PBEsol on rescaled r2SCAN geometries gives the Mg_Mo-N_i pair in Mo (space group Im-3m, No. 229) (108-site supercell, 1.91 Å apart, sharing 4 host neighbours, N beside 5 Mo) (remark: not checked against measurements; the interaction reaches far, so further shells and periodic images may matter) an E$_{bind}$ (> 0 attractive, < 0 repulsive) of 0.603 eV.

RPBE on rescaled r2SCAN geometries predicts that interstitial C paired with interstitial O in Rh (space group Fm-3m, No. 225) (108-site supercell, 3.33 Å apart, sharing 1 host neighbour, C beside 6 Rh, O beside 4 Rh) (remark: not checked against measurements; may not be converged with the cell's size) has an E$_{bind}$ (> 0 attractive, < 0 repulsive) of -0.131 eV.

r²SCAN predicts that the C-H pair (C off-centre on a vacant Ni site and interstitial H) in NiSi (space group Pnma) (MnP type structure, 96-site supercell) (remark: not checked against measurements; may include binding to the vacancy beside C; the interaction reaches far, so further shells and periodic images may matter) has a binding energy of the lowest-energy configuration found (positive = attractive) of 0.934 eV.

HSE06+rVV10 on r2SCAN+rVV10 geometries predicts that Zr/1H-MoSe$_2$ free-standing monolayer with a four-Se vacancy cluster made of two adjacent empty columns (one Zr atom) (remark: the same calculation in r2SCAN+rVV10 missed its lab check; at its deepest site the atom has taken the place of one Mo, which it pushed off) has a binding energy at the most stable site, relative to the free atom (positive = bound) of 7.37 eV and a lowest-energy-site energy with respect to an adatom on the pristine monolayer of -4.80 eV.

PBEsol on rescaled r2SCAN geometries predicts that a pair of substitutional Ti and F atoms on the Cu sublattice of Cu (space group Fm-3m, No. 225) (108-site supercell, 1.90 Å apart, on lattice sites 2.53 Å apart, sharing 4 host neighbours) (remark: the same calculation in r2SCAN missed its lab check on indium's pairs in Cu and Ag) has an E$_{bind}$ (> 0 attractive, < 0 repulsive) of 0.767 eV.

r²SCAN gives the chlorine-fluorine complex with each atom occupying its own ruthenium vacancy in an off-centre position in Ru (space group P6$_3$/mmc, No. 194) (96-site supercell, 2.42 Å apart, on lattice sites 2.65 Å apart, sharing no host neighbours, Cl beside 4 Ru, F beside 2 Ru) (remark: this method missed its lab check on indium's pairs in Cu and Ag; may include binding to the vacancies beside the guests) an E$_{bind}$ (> 0 attractive, < 0 repulsive) of 1.457 eV.

r²SCAN gives the Co_Al-N_i pair in Al (space group Fm-3m, No. 225) (108-site supercell, 3.46 Å apart, sharing 2 host neighbours, N beside 4 Al) (remark: not checked against measurements; may not be converged with the k-mesh) an E$_{bind}$ (> 0 attractive, < 0 repulsive) of -0.013 eV.

r2SCAN+rVV10 predicts that a single Br atom on free-standing graphene with a divacancy whose 4 edge carbons are substituted by O (remark: barely checked against measurements) has a binding energy at the most stable site (relative to the free atom, positive if bound) of 1.37 eV, an adsorption energy referenced to ½ Br$_2$, at the deepest site of -0.22 eV and a change in adsorption energy from the pristine sheet to the deepest site, negative if more strongly bound of -0.63 eV.